IrAl3 (space group P63/mmc), Na3As-type, uniaxial tension along [10-10], other stress components relaxed | RPBE (remark: the same calculation in r2SCAN missed its lab check) | tensile σ_ideal (first true-stress peak) 7.88 GPa
monoclinic zirconia (space group P21/c), nitrogen-silicon pair (N_O–Si_Zr), charge +2, spin 1/2, on the O site with 3 Zr at a mean 2.09 Å, about C1 symmetry, nucleus: Zr with 7 O at 2.04 to 2.33 Å, 4.4 Å from the atom with the most spin | DD-PBE0 on HSE06 geometries | quadrupolar coupling constant of ⁹¹Zr -34.0 MHz | spin density integrated over the atom's Voronoi cell 0.004 electrons
atomic Cl adsorbed on Si-terminated PtSi(011) (axes b < a < c) precovered with 5.1 F per nm², 1.58 nm² cell | RPBE//rev-vdW-DF2 (remark: the same calculation in rev-vdW-DF2 missed its lab check on clean surfaces; the surface itself rearranges; the layer rearranges into a higher form than its reference, and a lower one may exist) | adsorption energy, with more negative values meaning stronger binding -2.36 eV | E_ads − E_ads(clean surface), positive if weaker 1.13 eV
a shorted capacitor of wurtzite Al0.67Sc0.33N (0001) between Mo(110) electrodes, 8 cation planes thick, ordered alloy with zigzag chains of the rarer cation, bcc Mo strained to fit the film, abrupt single-domain model, with 1/3 H added for each outermost cation at its top interface, polarized toward the top interface, at the interface that the polarization points toward | r²SCAN+rVV10 (remark: not checked against measurements) | interfacial H–Mo contact density (H in the film, Mo in the electrode) 10.9 per nm² | minimum distance between H in the film and Mo in the electrode 1.87 Å | average H(film)–Mo(electrode) bond length 1.95 Å | interfacial Al–Mo contact density (Al in the film, Mo in the electrode) 15.7 per nm² | minimum distance between Al in the film and Mo in the electrode 2.82 Å | average Al(film)–Mo(electrode) bond length 3.00 Å
AlH2(N(CH3)3) adsorbed on Al-terminated Ni2Al3(10-11) | rev-vdW-DF2 | shortest Al(adsorbate)–Al(surface) bond length 2.54 Å | d(Al_ads–Ni_surf), shortest 2.82 Å | d(H_ads–Al_surf), shortest 1.72 Å | Al–N bond length in the adsorbate 2.10 Å | C–N bond length in the adsorbate 1.49 Å | maximum Al–H bond distance in the adsorbate 1.83 Å
titanium disilicide (space group Fddd), cobalt diffusion via vacancies, begun from Co on an Si site and an Si vacancy, lowest pair with Co relocated to an Ti site, axis convention c > b > a | RPBE on r²SCAN geometries | local magnetic moment on Co in the transition state 0 μB
clean Rh(111) surface after uptake of 4.0 Br atoms/nm², reaction 1/2 Br2(g) → Br(surface), lateral cell area of 0.75 nm² | rev-vdW-DF2//r²SCAN+rVV10 (remark: r2SCAN+rVV10 missed its lab check; r2SCAN+rVV10's magnetism here may be an artefact) | ΔEr averaged over coverage from 0 to this value -2.11 eV | coverage-averaged reaction energy, 1.3 nm⁻² → this coverage -2.09 eV
4H-silicon carbide, defect pair of a gallium-for-silicon substitution and a vanadium-for-silicon substitution, 4H polytype, charge 0, on the Si site with 4 C at 1.89 to 1.90 Å and the Si site with 4 C at 1.88 to 1.89 Å, atom: Ga with 4 C at 1.98 to 2.05 Å, part of the defect | HSE06 ΔSCF on r²SCAN geometries (remark: such values missed their lab check, which had only other elements) | Ga 2p core-level shift with respect to Ga_Si in the -1 charge state 0.61 eV
α-cristobalite SiO2(101) surface with a single-silanol density of 4.9 nm⁻², reaction O-SbCl2* + Sb(SiMe3)3 → O-SbCl(Sb(SiMe3)2)* + SiMe3Cl (ligand swap with a co-reactant; following O-H* + SbCl3 → O-SbCl2* + HCl; the grafted Sb is bonded to one O of the surface), 1.63 nm² slab cell | transition-state theory on ωB97M-V//r²SCAN+rVV10 (remark: not checked against measurements) | log10 of the rate coefficient in s⁻¹ for crossing the barrier out of the adsorbed state at 100 °C 0.8 | log10 of the rate coefficient in s⁻¹ for crossing the barrier out of the adsorbed state at 200 °C 3.3 | log10 of the rate coefficient in s⁻¹ for crossing the barrier out of the adsorbed state at 300 °C 4.9 | log10 of the rate coefficient in s⁻¹ for crossing the barrier out of the adsorbed state at 400 °C 6.0
Cl loss from SiHCl3* to give SiHCl2* and Cl* on the Si-terminated (112) facet of tetragonal-phase MoSi2 already carrying 14.5 F adatoms per nm², simulation cell of 1.24 nm² in the surface plane | harmonic transition-state theory on optB88-vdW//rev-vdW-DF2 (remark: the same calculation in rev-vdW-DF2 missed its lab check on clean surfaces' barriers; the surface itself rearranges; the layer rearranges into a higher form than its reference, and a lower one may exist; an adsorbed state may be short-lived; the layer has a lower arrangement that the search missed; may include a further rebuilding of the surface) | lg(k_rev/s⁻¹) at 300 °C, site-normalised, unit coverages -8.7
bare Ir(111), gain peak (mostly the antisymmetric C-H stretch of CH3 bonded to C; the higher in wavenumber of 2 such) in the infrared difference spectrum (after less before, reacting groups only, field normal to the surface, 20 cm-1 line width) of the step ZnEt2 → ZnEt* + Et*, 1.0 nm² cell | r²SCAN+rVV10 (remark: such values missed their lab check in r2SCAN+rVV10; noisy force constants; the product may have lower forms) | ν̃_harm 3043 1/cm
amorphous In-Ga-Zn oxide (In:Ga:Zn = 3:2:1), In atom (bonded to 5 O; to 6 O without the defect; 2.07 Å from the defect) at an O vacancy (charge 0; the missing O was bonded to 4 In; nearest metals In at 1.7 Å, In at 2.1 Å, In at 2.1 Å, In at 2.3 Å and Ga at 3.3 Å) | r2SCAN meta-GGA (remark: such values missed their lab check, which had only other elements; a learned potential made the glass) | QCC C_Q for In-115 240 MHz | electric field gradient asymmetry parameter 0.73